[r2SCAN+rVV10] CaAl2SbSe4 (space group P-3m1): calculated min. direct gap = 0.75 eV
[HSE06 hybrid DFT] KBiO2 (space group P2/c): calculated min. direct gap = 3.22 eV